Calculations on neutral H at an interstitial site (H_{i}) in tantalum niobium nitride (TaNb3N4) (space group P-6m2, hexagonal) (calculated in a cell of 24 atoms) with DFT (PBEsol) yield an average DOS within approximately ±0.4 eV of the Fermi level of 0.096 states/eV per atom.

With r2SCAN meta-GGA, we obtain for neutral Sn on the Si site (Sn_{Si}) (site 6 of 6) in tin silicide (Sn2Si3) (space group Cm, monoclinic) (calculated in a cell of 30 atoms) an average DOS within approximately ±0.4 eV of the Fermi level of 0.111 states/eV per atom.

With PW91, we obtain for CdTiH3F3 (space group Pmmm, orthorhombic) an average DOS within approximately ±0.4 eV of the Fermi level of 0.131 states/eV per atom, an electron spin polarization in an energy window around EF of 58.33 % and a largest on-site spin moment of 0.328 Bohr magnetons.

Calculations on L12 NbZn3 (space group Pm-3m) with DFT-LDA yield an average DOS within approximately ±0.4 eV of the Fermi level of 0.352 states/eV per atom.

With DFT (PBEsol), we obtain for intermetallic TiW3 (space group Fm-3m, cubic) an average DOS within approximately ±0.4 eV of the Fermi level of 0.743 states/eV per atom and a mixing energy relative to W and Ti in the Im-3m structure of -100.8 meV/atom.

Calculations on tantalum niobium chromium nitride (Ta3Nb2CrN6) (space group P3, trigonal) with r2SCAN meta-GGA yield an average DOS within approximately ±0.4 eV of the Fermi level of 0.268 states/eV per atom and an electron spin polarization in an energy window around EF of 67.35 %.

With DFT (PBE), we obtain for Rh2CdPbGe2 (space group Cm) an average DOS within approximately ±0.4 eV of the Fermi level of 0.517 states/eV per atom.

With DFT-LDA, we obtain for As substituting for Si (As_{Si}) in D03 Fe3Si (1 out of 8) an average DOS within approximately ±0.4 eV of the Fermi level of 0.968 states/eV per atom, a total magnetization of the cell of 32.49 Bohr magnetons and a largest on-site spin moment of 2.315 Bohr magnetons.

With DFT (PBE), we obtain for Hf substituting for Ta (Hf_{Ta}) (6-fold site) in Ta3CN2 (space group Cm, monoclinic) (1 out of 18) an average DOS within approximately ±0.4 eV of the Fermi level of 0.256 states/eV per atom.

Calculations on Sn substituting for Ti in TiN (space group I4/mmm) (under +2.25% of biaxial strain in the (001) plane, 1 in 16) with optB88-vdW yield an average DOS within approximately ±0.4 eV of the Fermi level of 0.410 states/eV per atom.

Calculations on P substituting for C (P_{C}) in hafnium zirconium carbide (HfZrC2) (space group R-3m, rhombohedral) (1 out of 14) with DFT (PBEsol) yield an average DOS within approximately ±0.4 eV of the Fermi level of 0.155 states/eV per atom.

Calculations on W substituting for Mo (site 2 of 2) in delta-MoN (space group P63mc) (12.5% W) with r2SCAN meta-GGA yield an average DOS within approximately ±0.4 eV of the Fermi level of 0.380 states/eV per atom.